Computed values

At the PBEsol level, a (111)-oriented surface of V3N2 in Pmn21, no. 31 shows a surface energy of 2.75 J/m2.
At the r2SCAN+rVV10 level, a (51-2)-oriented surface of TlAgHgSe3 in Cm, no. 8 shows a surface energy of 0.36 J/m2.
According to r²SCAN, the (11-21) surface of LaPdCd in P-62m has a surface energy of 0.93 J/m2.
At the r2SCAN+rVV10 level, a (11-22)-oriented surface of Mg6GaGe2 in P-62m, no. 189 shows a surface energy of 0.91 J/m2.
According to r²SCAN, a (110)-oriented surface of Rb2NdAs5O15 in Cc, no. 9 (remark: may be polar) has a surface energy of 0.55 J/m2.
At the r²SCAN level, a (023)-oriented surface of Ti4SiC2 in Cmcm, no. 63 shows a surface energy of 2.33 J/m2.
At the r2SCAN+rVV10 level, a (01-12)-oriented surface of AgBi3 in R-3m, no. 166 (remark: perhaps lowered by a distortion) shows a surface energy of 0.60 J/m2.
At the r2SCAN+rVV10 level, a (01-15)-oriented surface of Ba3ZnO4 in R-3c, no. 167 (remark: perhaps lowered by a distortion) shows a surface energy of 0.87 J/m2.
According to r²SCAN, a (112)-oriented surface of Co(SCN)2 in C2/m, no. 12 has a surface energy of 0.08 J/m2.
At the r2SCAN+rVV10 level, a (10-11)-oriented surface of Pd25Ge9 in P-3, no. 147 shows a surface energy of 1.77 J/m2.
At the r2SCAN+rVV10 level, a (001)-oriented surface of Sc2Mg2Zn in I4/mmm, no. 139 shows a surface energy of 0.87 J/m2.
At the r²SCAN level, the (001) surface of CaNb4O6 in P4/mmm shows a surface energy of 1.09 J/m2.
According to r2SCAN+rVV10, a (20-23)-oriented surface of ScTe in P63/mmc, no. 194 (remark: perhaps lowered by a distortion) has a surface energy of 0.87 J/m2.
According to r²SCAN, the (201) surface of Ca2Pd2Bi in P4/mbm has a surface energy of 0.66 J/m2.
According to r²SCAN, a (100)-oriented surface of Sc3CdN in Pm-3m, no. 221 has a surface energy of 1.50 J/m2.
At the r²SCAN level, a (0001)-oriented surface of Zn2Ti5N3 in R-3m, no. 166 shows a surface energy of 1.93 J/m2.
At the r²SCAN level, a (001)-oriented surface of Sr3PtZn3 in Imm2, no. 44 shows a surface energy of 0.37 J/m2.
At the r²SCAN level, a (110)-oriented surface of ZrNbFe4 in F-43m, no. 216 shows a surface energy of 2.57 J/m2.
According to r²SCAN, a (230)-oriented surface of BeAl2SiN4 in Pmn21, no. 31 has a surface energy of 2.33 J/m2.
According to r²SCAN, the (010) surface of Fe13Pb2 in P-1 has a surface energy of 1.25 J/m2.
According to r²SCAN, a (100)-oriented surface of RhPb2 in I4/mcm, no. 140 has a surface energy of 0.55 J/m2.
According to r²SCAN, a (210)-oriented surface of TaMnCo4 in F-43m, no. 216 has a surface energy of 2.78 J/m2.
According to r²SCAN, the (017) surface of Nb3B4 in Immm has a surface energy of 3.09 J/m2.
According to r²SCAN, the (101) surface of ZnGaAlTe4 in I-4 has a surface energy of 0.36 J/m2.